Calculated properties

MoMnNi6 (space group P-6m2, No. 187) by PBEsol+DMFT -> maximum dynamically screened moment of a d shell in the paramagnetic state 3.613 Bohr magnetons, largest equal-time local magnetic moment of any d shell 3.758 Bohr magnetons
VSi4C4Sn (space group Cm, No. 8) by PBEsol+DMFT -> maximum dynamically screened moment of a d shell in the paramagnetic state 0.803 Bohr magnetons, largest equal-time local magnetic moment of any d shell 1.926 Bohr magnetons